InGa3As4 (space group P-43m), electrons / HSE06+SOC / Seebeck coefficient at 900 K and a carrier concentration of 1e+18 cm⁻³: -294 μV/K / Seebeck coefficient at 900 K and a carrier concentration of 1e+19 cm⁻³: -141 μV/K
Sr2Hf7O16 (space group R-3), electrons / r2SCAN+SOC / Seebeck coefficient at 900 K and a carrier concentration of 1e+18 cm⁻³: -788 μV/K / Seebeck coefficient at 900 K and a carrier concentration of 1e+19 cm⁻³: -590 μV/K / Seebeck coefficient at 900 K and a carrier concentration of 1e+20 cm⁻³: -392 μV/K / Seebeck coefficient at 900 K and a carrier concentration of 1e+21 cm⁻³: -196 μV/K
ZnGa₂Te₃S (space group P1), conduction electrons / HSE06+SOC / Seebeck coefficient at 900 K and a carrier concentration of 1e+18 cm⁻³: -509 μV/K / Seebeck coefficient at 900 K and a carrier concentration of 1e+19 cm⁻³: -319 μV/K / Seebeck coefficient at 900 K and a carrier concentration of 1e+20 cm⁻³: -176 μV/K
YBiO4 (space group P21/c), holes / r2SCAN+SOC (remark: The undoped crystal's own electrons and holes change the coefficient by 10 μV/K or more up to 10¹⁸ per cm³ at 900 K, and the second set's often at heavier doping and lower temperature too. Those values hang on the gap, and on giving electrons and holes the same relaxation time. r2SCAN usually makes a gap too narrow. HSE06 gives these bands a gap of 2.29 eV; The holes are so heavy that they may hop rather than move in bands, which the calculation assumes) / Seebeck coefficient at 900 K and a carrier concentration of 1e+18 cm⁻³: 796 μV/K / Seebeck coefficient at 900 K and a carrier concentration of 1e+19 cm⁻³: 646 μV/K / Seebeck coefficient at 900 K and a carrier concentration of 1e+20 cm⁻³: 448 μV/K / Seebeck coefficient at 900 K and a carrier concentration of 1e+21 cm⁻³: 252 μV/K
InNbO₄ (space group C2/m), hole-type charge carriers / HSE06+SOC / Seebeck coefficient at 900 K and a carrier concentration of 1e+18 cm⁻³: 822 μV/K / Seebeck coefficient at 900 K and a carrier concentration of 1e+19 cm⁻³: 624 μV/K / Seebeck coefficient at 900 K and a carrier concentration of 1e+20 cm⁻³: 426 μV/K / Seebeck coefficient at 900 K and a carrier concentration of 1e+21 cm⁻³: 232 μV/K
SrAl₂O₄ (space group Ama2), conduction electrons / HSE06+SOC / Seebeck coefficient at 900 K and a carrier concentration of 1e+18 cm⁻³: -534 μV/K / Seebeck coefficient at 900 K and a carrier concentration of 1e+19 cm⁻³: -337 μV/K / Seebeck coefficient at 900 K and a carrier concentration of 1e+20 cm⁻³: -155 μV/K
BaSi₇N₁₀ (space group Pc), conduction electrons / r2SCAN+SOC / Seebeck coefficient at 900 K and a carrier concentration of 1e+18 cm⁻³: -610 μV/K / Seebeck coefficient at 900 K and a carrier concentration of 1e+19 cm⁻³: -412 μV/K / Seebeck coefficient at 900 K and a carrier concentration of 1e+20 cm⁻³: -219 μV/K / Seebeck coefficient at 900 K and a carrier concentration of 1e+21 cm⁻³: -69 μV/K
Ca₃Mg₂Cu₂As₄ (space group P3̄m1), conduction electrons / r2SCAN+SOC (remark: The undoped crystal's own electrons and holes change the coefficient by 10 μV/K or more up to 10¹⁸ per cm³ at 600 K and up to 10¹⁹ at 900 K, and the second set's often at heavier doping and lower temperature too. Those values, of which some even have their sign reversed, hang on the gap, and on giving electrons and holes the same relaxation time. r2SCAN usually makes a gap too narrow. HSE06 gives these bands a gap of 0.87 eV) / Seebeck coefficient at 900 K and a carrier concentration of 1e+18 cm⁻³: 59 μV/K / Seebeck coefficient at 900 K and a carrier concentration of 1e+19 cm⁻³: -276 μV/K / Seebeck coefficient at 900 K and a carrier concentration of 1e+20 cm⁻³: -312 μV/K / Seebeck coefficient at 900 K and a carrier concentration of 1e+21 cm⁻³: -152 μV/K
Cu2ZnO4 (space group I41/amd), electrons / HSE06+SOC / Seebeck coefficient at 900 K and a carrier concentration of 1e+18 cm⁻³: -797 μV/K / Seebeck coefficient at 900 K and a carrier concentration of 1e+19 cm⁻³: -599 μV/K / Seebeck coefficient at 900 K and a carrier concentration of 1e+20 cm⁻³: -401 μV/K / Seebeck coefficient at 900 K and a carrier concentration of 1e+21 cm⁻³: -207 μV/K
Bi₂Sn₄Se₇ (space group C2/m), conduction electrons / r2SCAN+SOC (remark: The undoped crystal's own electrons and holes change the coefficient by 10 μV/K or more up to 10²⁰ per cm³ at 300 K, up to 10²⁰ at 600 K and up to 10²¹ at 900 K, and the second set's often at heavier doping and lower temperature too. Those values hang on the overlap, and on giving electrons and holes the same relaxation time. r2SCAN can close a real gap. HSE06 gives these bands no gap) / Seebeck coefficient at 900 K and a carrier concentration of 1e+18 cm⁻³: -42 μV/K / Seebeck coefficient at 900 K and a carrier concentration of 1e+19 cm⁻³: -44 μV/K / Seebeck coefficient at 900 K and a carrier concentration of 1e+20 cm⁻³: -56 μV/K / Seebeck coefficient at 900 K and a carrier concentration of 1e+21 cm⁻³: -62 μV/K
MoSeS (space group P6̄m2), hole-type charge carriers / HSE06+SOC / Seebeck coefficient at 900 K and a carrier concentration of 1e+18 cm⁻³: 395 μV/K / Seebeck coefficient at 900 K and a carrier concentration of 1e+19 cm⁻³: 470 μV/K / Seebeck coefficient at 900 K and a carrier concentration of 1e+20 cm⁻³: 279 μV/K / Seebeck coefficient at 900 K and a carrier concentration of 1e+21 cm⁻³: 116 μV/K
TaSb2 (space group C2/m), holes / HSE06+SOC / Seebeck coefficient at 900 K and a carrier concentration of 1e+18 cm⁻³: -36 μV/K / Seebeck coefficient at 900 K and a carrier concentration of 1e+19 cm⁻³: -34 μV/K / Seebeck coefficient at 900 K and a carrier concentration of 1e+20 cm⁻³: -20 μV/K / Seebeck coefficient at 900 K and a carrier concentration of 1e+21 cm⁻³: 63 μV/K
Ba₂BiInSe₅ (space group Cmc2₁), conduction electrons / HSE06+SOC / Seebeck coefficient at 900 K and a carrier concentration of 1e+18 cm⁻³: -633 μV/K / Seebeck coefficient at 900 K and a carrier concentration of 1e+19 cm⁻³: -435 μV/K / Seebeck coefficient at 900 K and a carrier concentration of 1e+20 cm⁻³: -238 μV/K / Seebeck coefficient at 900 K and a carrier concentration of 1e+21 cm⁻³: -61 μV/K
Mg2P2Se6 (space group R-3), holes / r2SCAN+SOC / Seebeck coefficient at 900 K and a carrier concentration of 1e+18 cm⁻³: 726 μV/K / Seebeck coefficient at 900 K and a carrier concentration of 1e+19 cm⁻³: 528 μV/K / Seebeck coefficient at 900 K and a carrier concentration of 1e+20 cm⁻³: 330 μV/K / Seebeck coefficient at 900 K and a carrier concentration of 1e+21 cm⁻³: 138 μV/K
YAg₃Se₃ (space group R3̄), hole-type charge carriers / HSE06+SOC / Seebeck coefficient at 900 K and a carrier concentration of 1e+18 cm⁻³: 694 μV/K / Seebeck coefficient at 900 K and a carrier concentration of 1e+19 cm⁻³: 496 μV/K / Seebeck coefficient at 900 K and a carrier concentration of 1e+20 cm⁻³: 301 μV/K / Seebeck coefficient at 900 K and a carrier concentration of 1e+21 cm⁻³: 120 μV/K
Bi4Se3S3 (space group Pmc21), holes / HSE06+SOC / Seebeck coefficient at 900 K and a carrier concentration of 1e+18 cm⁻³: 598 μV/K / Seebeck coefficient at 900 K and a carrier concentration of 1e+19 cm⁻³: 492 μV/K / Seebeck coefficient at 900 K and a carrier concentration of 1e+20 cm⁻³: 300 μV/K / Seebeck coefficient at 900 K and a carrier concentration of 1e+21 cm⁻³: 146 μV/K
BaHI (space group P4/nmm), hole-type charge carriers / r2SCAN+SOC / Seebeck coefficient at 900 K and a carrier concentration of 1e+18 cm⁻³: 640 μV/K / Seebeck coefficient at 900 K and a carrier concentration of 1e+19 cm⁻³: 443 μV/K / Seebeck coefficient at 900 K and a carrier concentration of 1e+20 cm⁻³: 257 μV/K / Seebeck coefficient at 900 K and a carrier concentration of 1e+21 cm⁻³: 122 μV/K
Ba₂Bi₂O₅ (space group P2₁/c), conduction electrons / HSE06+SOC / Seebeck coefficient at 900 K and a carrier concentration of 1e+18 cm⁻³: -578 μV/K / Seebeck coefficient at 900 K and a carrier concentration of 1e+19 cm⁻³: -381 μV/K / Seebeck coefficient at 900 K and a carrier concentration of 1e+20 cm⁻³: -194 μV/K / Seebeck coefficient at 900 K and a carrier concentration of 1e+21 cm⁻³: -55 μV/K
ordered Mg₀.₂₅Cd₀.₇₅O (space group Cmmm), conduction electrons / HSE06+SOC / Seebeck coefficient at 900 K and a carrier concentration of 1e+18 cm⁻³: -438 μV/K / Seebeck coefficient at 900 K and a carrier concentration of 1e+19 cm⁻³: -245 μV/K / Seebeck coefficient at 900 K and a carrier concentration of 1e+20 cm⁻³: -90 μV/K
Li₃YBi₂ (space group P3̄m1), hole-type charge carriers / r2SCAN+SOC (remark: The undoped crystal's own electrons and holes change the coefficient by 10 μV/K or more up to 10²⁰ per cm³ at 300 K, up to 10²⁰ at 600 K and up to 10²⁰ at 900 K, and the second set's often at heavier doping and lower temperature too. Those values, of which some even have their sign reversed, hang on the overlap, and on giving electrons and holes the same relaxation time. r2SCAN can close a real gap. HSE06 gives these bands no gap) / Seebeck coefficient at 900 K and a carrier concentration of 1e+18 cm⁻³: -24 μV/K / Seebeck coefficient at 900 K and a carrier concentration of 1e+19 cm⁻³: -22 μV/K / Seebeck coefficient at 900 K and a carrier concentration of 1e+20 cm⁻³: -5 μV/K / Seebeck coefficient at 900 K and a carrier concentration of 1e+21 cm⁻³: 44 μV/K
BiGeTe₃ (space group C2/m), conduction electrons / HSE06+SOC / Seebeck coefficient at 900 K and a carrier concentration of 1e+18 cm⁻³: -41 μV/K / Seebeck coefficient at 900 K and a carrier concentration of 1e+19 cm⁻³: -44 μV/K / Seebeck coefficient at 900 K and a carrier concentration of 1e+20 cm⁻³: -71 μV/K / Seebeck coefficient at 900 K and a carrier concentration of 1e+21 cm⁻³: -53 μV/K
Li₂SrSiO₄ (space group P3₁21), conduction electrons / r2SCAN+SOC / Seebeck coefficient at 900 K and a carrier concentration of 1e+18 cm⁻³: -586 μV/K / Seebeck coefficient at 900 K and a carrier concentration of 1e+19 cm⁻³: -389 μV/K / Seebeck coefficient at 900 K and a carrier concentration of 1e+20 cm⁻³: -200 μV/K / Seebeck coefficient at 900 K and a carrier concentration of 1e+21 cm⁻³: -63 μV/K
LaCuS₂ (space group P2₁/c), conduction electrons / HSE06+SOC / Seebeck coefficient at 900 K and a carrier concentration of 1e+18 cm⁻³: -643 μV/K / Seebeck coefficient at 900 K and a carrier concentration of 1e+19 cm⁻³: -446 μV/K / Seebeck coefficient at 900 K and a carrier concentration of 1e+20 cm⁻³: -262 μV/K / Seebeck coefficient at 900 K and a carrier concentration of 1e+21 cm⁻³: -124 μV/K
sillenite Bi₁₂SiO₂₀, conduction electrons / r2SCAN+SOC / Seebeck coefficient at 900 K and a carrier concentration of 1e+18 cm⁻³: -681 μV/K / Seebeck coefficient at 900 K and a carrier concentration of 1e+19 cm⁻³: -482 μV/K / Seebeck coefficient at 900 K and a carrier concentration of 1e+20 cm⁻³: -286 μV/K / Seebeck coefficient at 900 K and a carrier concentration of 1e+21 cm⁻³: -105 μV/K